{"formula": "AuZn5", "sg": "P21/m", "case": "(100) surface, 7.7 Å film", "xc": "HSEsol", "remark": "doubtful: it includes the strain energy of another functional's geometry", "E_surf [J/m²]": 1.20}
{"formula": "Hf8CN4", "sg": "R-3m", "case": "Zr at the Hf position (3-fold site), 1 out of 32", "xc": "SevenNet-l3i5 (machine-learned potential)", "substitutional energy [eV]": 0.00}
{"formula": "Mg3WO6", "sg": "R-3", "xc": "optPBE-vdW", "remark": "doubtful: it includes the strain energy of another functional's geometry", "ΔH_f [eV/atom]": -2.77}
{"formula": "CsHg2GaTe4(001) surface", "sg": "I222", "case": "4.7 Å thick", "xc": "PET-OMat-S (machine-learned potential)", "E_surf [J/m²]": 0.07}
{"formula": "stannite Cu2HgSnSe4", "sg": "I-42m", "case": "Pb at the Cu position, 1 out of 8", "xc": "hybrid DFT (HSE06)", "calculated gap between the highest occupied and lowest unoccupied levels [eV]": 0.000}
{"formula": "CrNi2(001) surface", "sg": "I4/mmm", "case": "16.0 Å thick", "xc": "hybrid DFT (HSE06)", "work function φ [eV]": 4.25}
{"formula": "Ba2GeO2Te2", "sg": "P21/m", "xc": "DFT (r2SCAN)", "cell parameter a [Å]": 7.175, "unit cell dimension b [Å]": 6.491, "lattice parameter c [Å]": 8.331}
{"formula": "AgHg2GaTe4", "sg": "I-42m", "case": "Cu at the Hg position, 1 out of 8", "xc": "DFT (r2SCAN)", "substitutional energy [eV]": 0.42}